According to DFT-PBEsol, the (0001) surface of LiCoNi4Ga2 in R-3m has a vacuum work function of 3.11 eV.
According to DFT-r2SCAN, the (01-16) surface of Fe6CoRhPt in P-3m1 has a vacuum work function of 4.83 eV.
At the DFT-r2SCAN level, a (10-11)-oriented SrGe4 surface in R-3m shows a vacuum work function of 3.72 eV.
According to DFT-r2SCAN, a (111)-oriented IrFeMn2 surface in P4/mmm has a vacuum work function of 4.75 eV.